First-principles data

Compound  Space group  Case  Theory  Volume [Å³ per atom]
LaZnAl  Imm2  -1% biaxial strain in the (001) plane  PBEsol  21.9
BaCu2HfSe4  I222  -  PBEsol  25.5